Al6Cu3NiCo2 [Cm, monoclinic], Pd_Cu center (site 2 of 3), on 1 of 9 sublattice sites; DFT-r2SCAN (remark: doubtful); ΔE_sub -1.11 eV
Ca4GeP [P4/mmm, tetragonal], Cd_Ca center, on 1 of 16 sublattice sites; PET-OMAD-S (machine-learned potential); ΔE_sub 0.89 eV
Cu2MgSiSSe3 [Cm, monoclinic], Te_S center, on 1 of 4 sublattice sites; DFT-r2SCAN; ΔE_sub 1.25 eV
ordered Mg0.75Hg0.25Te [P-43m, cubic], Br_Te center, on 1 of 16 sublattice sites; DFT (LDA) (remark: doubtful: it includes the strain energy of another functional's geometry); ΔE_sub -0.19 eV
ZnCo4Ti3 [R-3m, rhombohedral], Mn_Ti center (14-fold site), on 1 of 12 sublattice sites; DFT-PBEsol; ΔE_sub 0.94 eV
SnZnMg [Cmc2_1, orthorhombic], Li_Zn center, on 1 of 8 sublattice sites; DFT-r2SCAN; ΔE_sub -0.54 eV
Ta10Ge7 [P-31m, trigonal], Sn_Ge center (6-fold site), on 1 of 14 sublattice sites; MACE-MPA-0 (machine-learned potential); ΔE_sub 2.26 eV
Sn5Ge3Si4 [Pm, monoclinic], In_Sn center (site 5 of 5), on 1 of 10 sublattice sites; DFT (LDA) (remark: doubtful: it includes the strain energy of another functional's geometry); ΔE_sub 0.23 eV
V2ScB6 [P6/mmm, hexagonal], Zr_V center, on 1 of 12 sublattice sites; r2SCAN+rVV10; ΔE_sub -0.35 eV
SnSrO3 [Imma, orthorhombic], Ir_Sr center, on 1 of 8 sublattice sites; DFT-HSE06 (remark: doubtful: it includes the strain energy of another functional's geometry); ΔE_sub 9.95 eV
In2Ni6C [P4/mmm, tetragonal], Ge_C center, on 1 of 4 sublattice sites; r2SCAN+rVV10 (remark: doubtful: it includes the strain energy of another functional's geometry); ΔE_sub 0.73 eV
Ti5Ta3N4 [P4mm], Nb substituting for Ti (site 1 of 5), 1 in 20; BEEF-vdW; ΔE_sub 0.28 eV
gamma-Nb4N3, Hf_Nb center (5-fold site), on 1 of 20 sublattice sites; DFT-HSE06; ΔE_sub -1.04 eV
SnPd7 [Fm-3m, cubic], Sb_Sn center, on 1 of 4 sublattice sites; LAK (remark: doubtful: it includes the strain energy of another functional's geometry); ΔE_sub 0.16 eV
MnMgP [P4/nmm, tetragonal], Ag_Mg center, on 1 of 8 sublattice sites; r2SCAN+rVV10; ΔE_sub 1.14 eV
Ca2AgGa6Sn [C222], Ti substituting for Ca, 1 in 6; DFT-HSE06 (remark: doubtful: it includes the strain energy of another functional's geometry); ΔE_sub 2.71 eV
H-phase AlTi2C, Mo_Al center, on 1 of 8 sublattice sites; DFT-HSE06; ΔE_sub 2.56 eV
AlIn3AsSb3 [P3m1, trigonal], S_As center, on 1 of 4 sublattice sites; r2SCAN+SOC; ΔE_sub 0.07 eV
WV2CrN4 [P-6m2, hexagonal], O_N center (next to 3 V and 3 W), on 1 of 16 sublattice sites; DFT-PBEsol; ΔE_sub -0.08 eV
V2CaO6 [C2/m, monoclinic], S_O center (site 1 of 3), on 1 of 36 sublattice sites; WC (remark: doubtful: it includes the strain energy of another functional's geometry); ΔE_sub 2.88 eV
ReUB3 [P6_3/mmc, hexagonal], Zr_U center, on 1 of 6 sublattice sites; DFT-HSE06 (remark: doubtful: it includes the strain energy of another functional's geometry); ΔE_sub -0.13 eV
MgTaRuCo [F-43m], Ni substituting for Co, 1 in 8; DFT-r2SCAN; ΔE_sub -0.02 eV
Mo6VTi [P4/mmm, tetragonal], Nb_V center, on 1 of 4 sublattice sites; DFT-r2SCAN; ΔE_sub 0.11 eV
Cs2InBiI6 [R-3], Sb substituting for Bi, 1 in 4; DFT-PBEsol; ΔE_sub 0.42 eV